Formula & Space group & System & Method & Result \\
\hline
CoNi2 intermetallic & C2/c & - & r2SCAN+rVV10 & density of states within about 0.2 eV of the Fermi energy 0.888 states/eV per atom; spin polarization around the Fermi energy -68.93 %; maximum atom-resolved spin moment 2.012 μB \\
FeCo3Pt & P21/m & - & DFT-PBEsol & density of states within about 0.2 eV of the Fermi energy 0.971 states/eV per atom; spin polarization around the Fermi energy -56.69 %; maximum atom-resolved spin moment 2.622 μB \\
Pd6CuGa5 intermetallic & P2/m & (001) facet, 12.3-Å-thick slab & HSE12s & density of states within about 0.2 eV of the Fermi energy 0.350 states/eV per atom \\
Sr2Ca3Zn2 & C2/m & - & DFT-PBEsol & density of states within about 0.2 eV of the Fermi energy 1.224 states/eV per atom \\
Sc4RhPd2Ag intermetallic & R-3m & - & r2SCAN+D3(BJ) & density of states within about 0.2 eV of the Fermi energy 0.558 states/eV per atom \\
Ta2NbWC3 (tantalum niobium tungsten carbide) & R3m & - & DFT-HSE06 & density of states within about 0.2 eV of the Fermi energy 0.298 states/eV per atom \\
Ir2Pt intermetallic & I4/mmm & (100) facet, 9.6-Å-thick slab & HSEsol+SOC & density of states within about 0.2 eV of the Fermi energy 0.829 states/eV per atom \\
TaNbSi (tantalum niobium silicide) & - & (110)-oriented film, ~9 Å slab cut parallel to {112} of the tetragonal parent structure, with Hf occupying the outermost Ta sites & DFT-PBEsol & density of states within about 0.2 eV of the Fermi energy 0.791 states/eV per atom \\
Ti2RhC (titanium rhodium carbide) & R-3m & (11-20) facet, 5.9-Å-thick slab & AM05 & density of states within about 0.2 eV of the Fermi energy 0.601 states/eV per atom \\
La8PtAu2 & C2/m & (110) surface, 10.0 Å film & HSE12s & density of states within about 0.2 eV of the Fermi energy 1.146 states/eV per atom \\
PdNiIn3 intermetallic & P-3m1 & (10-10) facet, 11.5-Å-thick slab & r2SCAN+rVV10 & density of states within about 0.2 eV of the Fermi energy 0.443 states/eV per atom \\
HfPdNiAl intermetallic & P-3m1 & - & DFT-HSE06 & density of states within about 0.2 eV of the Fermi energy 0.439 states/eV per atom \\
SrPtGe (strontium platinum germanide) & P213 & (001) facet, 13.2-Å-thick slab & HISS & density of states within about 0.2 eV of the Fermi energy 0.261 states/eV per atom \\
Pd5Zn2Si (palladium zinc silicide) & Pbam & (100) facet, 8.1-Å-thick slab & HSE12s & density of states within about 0.2 eV of the Fermi energy 0.299 states/eV per atom \\
MgZr6Bi2 intermetallic & P-62m & (10-10) facet, 13.5-Å-thick slab & DFT (LDA) & density of states within about 0.2 eV of the Fermi energy 1.005 states/eV per atom \\
TiAgAl2 intermetallic & P4mm & (110) facet, 10.5-Å-thick slab & r2SCAN+SOC & density of states within about 0.2 eV of the Fermi energy 0.565 states/eV per atom \\